Computed values

PET-OMat-S (machine-learned potential) run on cubic RuCs₂Cl₆ (Fm-3m) finished: volume per atom = 32.6 Å³ per atom
mBJ run on InScSe3 (P63/mmc) finished: calculated Eg (direct) = 0.848 eV
HSE06 run on Hg2Mg3S4Se (R3m), +2% biaxial strain in the (0001) plane finished: calculated Eg (direct) = 1.133 eV
SevenNet-l3i5 (machine-learned potential) run on hexagonal NbTa₂P₃ (P-62m) (remark: without LO-TO splitting) finished: highest-frequency Γ mode without LO–TO splitting = 362 cm^-1
GGA-PBEsol run on Ag2H2OTe (Pm) finished: volume per atom = 16.0 Å³ per atom
GLLB-SC run on tetragonal MoW₃O₁₂ (I4mm), P = 4 GPa finished: calculated E_gap = 1.84 eV
PET-MAD-S 1.6 (machine-learned potential) run on Zr₂Se₃S₃, freestanding sheet, in-plane strain: +2%, biaxial finished: strain energy Es = 6.343 meV atom⁻¹, average in-plane stress (tensile positive) = 1.956 N/m
rev-vdW-DF2 run on hexagonal BN, +1% [11-20] uniaxial strain finished: mean transverse strain ε_trans = -0.082 %
GGA-PBE run on trigonal Hg₃SSeTe (P3m1), (0001) plane strained biaxially by -0.8% finished: out-of-plane strain normal to (0001) = 0.619 %
rSCAN run on MnP-type CrP (Pnma) finished: density of states within about 0.2 eV of the Fermi energy = 0.735 states/eV per atom
GGA-PBEsol run on monoclinic SnGeSb₄Se₈ (Cm) finished: volume per atom = 27.0 Å³ per atom
PET-OMAD-S (machine-learned potential) run on CuAu-ordered AlInAs2 (P-4m2), -0.8% uniaxial strain along [110] (remark: without LO-TO splitting) finished: highest-frequency Γ mode without LO–TO splitting = 341 cm^-1